| Formula | Space group | Method | Phonon energy at which the cumulative resistivity at 77 K reaches 50% of its total [meV] |
|---|---|---|---|
| Al₉Ni₂Sr | P6/mmm | r2SCAN meta-GGA | 13 |
| Mg3RhAu2In3 | P-62m | r2SCAN meta-GGA | 6.6 |
| hexagonal RhB | - | r2SCAN meta-GGA | 17 |
| Mo₂W₃Nb₂ | R-3m | r2SCAN meta-GGA | 20 |
| Ca2Cu5Al5 | Pmmm | r2SCAN meta-GGA | 14 |
| RhScSb | F-43m | r2SCAN meta-GGA | 16 |
| PtMg₂ | I4/mcm | r2SCAN meta-GGA | 12 |
| Y2Sc2O | P4/mmm | r2SCAN meta-GGA | 12 |
| ThRh | Cmcm | r2SCAN meta-GGA | 8.8 |
| PtMg₂Si | P6₃/mmc | r2SCAN meta-GGA | 12 |
| Zn₃CuPd₂ | P4/mmm | r2SCAN meta-GGA | 11 |
| RuSi | Immm | r2SCAN meta-GGA | 20 |
| ZrPd2Pt5 | I4/mmm | r2SCAN meta-GGA | 12 |
| hexagonal ZrP | P6₃/mmc | r2SCAN meta-GGA | 19 |
| ordered Mg₂IrGe₀.₅Si₀.₅ | P-6m2 | PBEsol + spin-orbit coupling | 12 |
| Zr3O | P6322 | r2SCAN meta-GGA | 14 |
| Sc2Ni2Sn | P4/mbm | r2SCAN meta-GGA | 14 |
| Zn₂Er | Imma | r2SCAN meta-GGA | 10 |
| Hf₃C₂N | P-3m1 | r2SCAN meta-GGA | 18 |
| MgPd6Bi | P4/mmm | PBEsol + spin-orbit coupling | 10 |
| Ni₆La₆P₁₇ | I-43m | r2SCAN meta-GGA | 14 |
| Hf3N | P6322 | r2SCAN meta-GGA | 11 |
| Ru₃W | P-6m2 | r2SCAN meta-GGA | 18 |
| Cu₄Pd₅ | I4/mmm | r2SCAN meta-GGA | 13 |